TaSiC2 in R3m; PBE+SOC (remark: doubtful: it includes the strain energy of another functional's geometry); E_form 0.06 eV per atom
1T-tantalum diselenide in P-3m1; rev-vdW-DF2 (remark: without LO-TO splitting); highest phonon wavenumber at q = 0 (without LO–TO splitting) 262 cm-1
BaSr2Ti3O9 in P-3m1; SevenNet-l3i5 (machine-learned potential) (remark: without LO-TO splitting); highest phonon wavenumber at q = 0 (without LO–TO splitting) 764 cm-1
Zr2NTe in Pmm2, (100) biaxial strain, ε = +3%; r2SCAN; DOS within ~0.2 eV of EF 0.693 states/eV per atom